[r2SCAN] VSbO4 [Pbcn]: heat of formation = -2.01 eV/atom
[r2SCAN] NbIrGe [Pnma]: heat of formation = -0.59 eV/atom
[MS2] Ag2Ga [P-62m]: heat of formation = -0.09 eV/atom
[r2SCAN] TaNb4C4 [I4/m]: heat of formation = -0.66 eV/atom
[r2SCAN] Rb3Y(BO3)2 [Pnnm]: heat of formation = -2.65 eV/atom
[r2SCAN] GdRh2Zn [P4/mmm]: heat of formation = -0.64 eV/atom
[r2SCAN] chalcopyrite MgSnAs2: heat of formation = -0.41 eV/atom
[r2SCAN] T2-MgAl2C2 [P-3m1]: heat of formation = -0.20 eV/atom
[r2SCAN+U] Sr7Cu16MgO24 [C2]: heat of formation = -1.55 eV/atom
[HSE06] LiNiSbO4 [Imma]: heat of formation = -1.66 eV/atom
[r2SCAN+U] CaCu3Sn4O12 [Im-3]: heat of formation = -1.76 eV/atom
[optB86b-vdW] Ge2Se3 [P-31m]: heat of formation = -0.19 eV/atom
[r2SCAN] Th6Mn23-type Hf6Co23: heat of formation = -0.21 eV/atom
[r2SCAN] Fe2P-type Pd2Ge: heat of formation = -0.52 eV/atom
[r2SCAN+rVV10] TeSe [P3121]: heat of formation = -0.02 eV/atom
[r2SCAN] Y3PdGe3 [Imm2]: heat of formation = -0.93 eV/atom